First-principles data

Task: estimate the LDA result for Sb$_{Te}$ in monoclinic NbZrSe$_{2}$Te$_{2}$ [P2/m] (1 of 8 replaced) (remark: doubtful: it includes the strain energy of another functional's geometry).
Answer: substitutional energy 1.03 eV

Task: estimate the r²SCAN result for tetragonal ordered Sr$_{1.5}$Ca$_{0.5}$Zn [P4mm].
Answer: volume 35.5 Å^3/atom

Task: estimate the RPA@r2SCAN result for cubic PdCoV$_{6}$ [Pm-3].
Answer: mixing enthalpy with respect to Pm-3n V$_{3}$Co and Pm-3n V$_{3}$Pd -7.944 meV per atom

Task: estimate the PBEsol result for Ag substituting for Ca in Sr2CaMoO6 [P21/c] (1 in 4).
Answer: net spin magnetic moment per cell 1 Bohr magnetons and maximum spin magnetic moment on a single atom 0.401 Bohr magnetons

Task: estimate the PBEsol+DMFT result for Co substituting for Ga (4-fold site) in Ca2Ga2O5 [Ima2] (25% Co).
Answer: largest persistent d-electron local moment in the paramagnet 3.685 Bohr magnetons and largest equal-time local magnetic moment of any d shell 3.722 Bohr magnetons

Q: What does HSE06 give for Ag$_{Ru}$ in tetragonal Ga$_{5}$RuY [P4/mmm] (1 of 4 replaced)?
A: The D(E) averaged from about 0.4 eV below to about 0.4 eV above E$_{F}$ is 0.258 states/eV per atom.

Q: What does HSE06 give for F$_{O}$ (site 1 of 4) in orthorhombic VTiNb$_{2}$O$_{8}$ [Imm2] (1 of 24 replaced)?
A: The D(E) averaged from about 0.4 eV below to about 0.4 eV above E$_{F}$ is 0.112 states/eV per atom, the spin polarization near E$_{F}$ is 74.67 %, the net spin magnetic moment per cell is 10 Bohr magnetons and the maximum spin magnetic moment on a single atom is 2.096 Bohr magnetons.

Task: estimate the r2SCAN+SOC result for Ti$_{Nb}$ in tetragonal Mo$_{3}$Nb [P4/mmm] (1 of 8 replaced).
Answer: D(E) averaged from about 0.4 eV below to about 0.4 eV above E$_{F}$ 0.528 states/eV per atom

Q: What does PBEsol give for Cd substituting for Al in AlSnO3 [P-31m] (1 in 6)?
A: The computed largest gap near E$_{F}$ is 1.515 eV and the computed HOMO-LUMO energy gap ΔE$_{HL}$ is 0.000 eV.

Q: What does HISS give for trigonal Al$_{6}$Cu$_{2}$CoRh [P3m1]?
A: The D(E) averaged from about 0.4 eV below to about 0.4 eV above E$_{F}$ is 0.236 states/eV per atom.

Q: What does r²SCAN give for monoclinic Ca$_{2}$Sr$_{3}$Ba$_{4}$ (100) [C2/m] (film 9.0 angstroms in thickness)?
A: The average nearest-neighbor distance is 3.955 angstrom, the extent of the slab's atomic coordinates along the surface normal is 7.994 angstrom and the smallest interatomic separation is 3.545 angstrom.

Q: What does SevenNet-0 (machine-learned potential) give for P substituting for N (site 1 of 2) in Y5TiN6 [C2/m] (1 in 18)?
A: The substitutional energy is 1.96 eV.